{"formula": "the reaction Ru(C2H5)Cp(CO)2* + H* → RuCp(CO)2* + C2H6* on Ru(10-15)", "xc": "harmonic transition-state theory on optB88-vdW//rev-vdW-DF2", "remark": "the same calculation in rev-vdW-DF2 missed its lab check on barriers; a much lower path may exist", "log10 of the forward reaction rate per site in s⁻¹ at unit coverages and 200 °C": -9.4, "log10 of the forward reaction rate per site in s⁻¹ at unit coverages and 300 °C": -5.3, "log10 of the forward reaction rate per site in s⁻¹ at unit coverages and 400 °C": -2.5, "common logarithm of the rate constant of the back reaction in s⁻¹ per site, at 300 °C and unit coverages": -19.6}